Computed values

formula, system, functional, remark, result
wurtzite GaN with 4.17% Zn and 4.17% Ti on the cation sublattice, "stress-free, one quasi-random Ga44Zn2Ti2N48 cell", r2SCAN+rVV10, -, cell volume normalised by the number of cation sites 22.74 Å3; axial ratio 1.625; average internal parameter u 0.3770
antipolar orthorhombic Pbca HfO2 with an uncompensated oxygen-vacancy concentration of 1.56% of O sites, "clamped to the polar phase's (001) plane at -2% biaxial strain, in its own lowest orientation, Hf32O63 cell", r2SCAN+rVV10, -, cell volume normalised by the number of cation sites 32.89 Å3; mean biaxial stress (tension positive) 0.9 GPa
non-polar orthorhombic (Pbcn) HfO2 with Mo on 6.25% of the cation sites and compensating vacancies on 3.12% of the cation sites, "stress-free, one quasi-random Hf29Mo2O64 cell", r2SCAN+rVV10, -, cell volume normalised by the number of cation sites 35.48 Å3
P42/nmc Hf0.5Zr0.5O2 containing 6.25 cation% Sn and non-compensating O vacancies on 3.12% of the O sublattice, "stress-free, one quasi-random Hf15Zr15Sn2O62 cell", r2SCAN+rVV10, -, cell volume normalised by the number of cation sites 33.43 Å3
"zinc and silicon co-doped zinc blende AlN, 4.17 at.% Zn and 4.17 at.% Si on the cation sublattice", "stress-free, one quasi-random Al44Zn2Si2N48 cell", r2SCAN+rVV10, -, cell volume normalised by the number of cation sites 20.79 Å3
polar orthorhombic (Pca21) Hf0.5Zr0.5O2, "(011) film at -2% biaxial strain, one quasi-random Hf16Zr16O64 cell", r2SCAN+rVV10, -, cell volume normalised by the number of cation sites 32.79 Å3; average polar anion displacement relative to the fluorite structure 0.298 Å; mean biaxial stress (tension positive) -7.9 GPa
wurtzite AlN with B on 8.33% of the cation sites, "(0001) film at -3% biaxial strain, one quasi-random Al44B4N48 cell", r2SCAN+rVV10, -, cell volume normalised by the number of cation sites 19.04 Å3; axial ratio 1.679; average internal parameter u 0.3742; mean biaxial stress (tension positive) -17.1 GPa
NaCl-type GaN with 4.17% Ca and 4.17% Ti substitution on the cation sublattice, "stress-free, one quasi-random Ga44Ca2Ti2N48 cell", r2SCAN+rVV10, -, cell volume normalised by the number of cation sites 19.09 Å3
polar orthorhombic (Pca21) Hf0.5Zr0.5O2 with In on 12.5% of the cation sites and Ta on 12.5% of the cation sites, "stress-free, one quasi-random Hf12Zr12In4Ta4O64 cell", r2SCAN+rVV10, -, cell volume normalised by the number of cation sites 33.38 Å3; average polar anion displacement relative to the fluorite structure 0.283 Å
Mg-substituted m-phase HfO2 (P21/c) with a Mg cation fraction of 3.12% and a compensating O-vacancy fraction of 1.56%, "clamped to the polar phase's (111) plane at 0% biaxial strain, in its own lowest orientation, one quasi-random Hf31MgO63 cell", r2SCAN+rVV10, the monoclinic phase is strongly distorted, cell volume normalised by the number of cation sites 34.83 Å3; mean biaxial stress (tension positive) 2.9 GPa
polar Pca2₁ phase of Hf0.5Zr0.5O2 with 6.25 cat.% Sc and compensating vacancies on 1.56% of O sites, "(001) film at +1% biaxial strain, one quasi-random Hf15Zr15Sc2O63 cell, lowest unconstrained path found for polarization reversal in 32 formula units", r2SCAN+rVV10, -, volume per cation site at the transition state 34.28 Å3; calculated band gap E_g (at the transition state) 3.96 eV
polar orthorhombic (Pca21) ZrO2 with Si on 6.25% of the cation sites, "(001) film at -1% biaxial strain, one quasi-random Zr30Si2O64 cell", r2SCAN+rVV10, -, cell volume normalised by the number of cation sites 33.43 Å3; average polar anion displacement relative to the fluorite structure 0.226 Å; mean biaxial stress (tension positive) -4.1 GPa